Formula, Space group, Theory, Theoretical band gap [eV]
BiPt₂Sc₅, I4/mcm, r²SCAN, 0.00